Computed values

r²SCAN+rVV10 run on Ga2MgSiN4 (No. 121) finished: ΔHf = -1.03 eV atom⁻¹
r2SCAN meta-GGA run on Mo2Tl3LiO8 (No. 186) finished: ΔHf = -1.84 eV atom⁻¹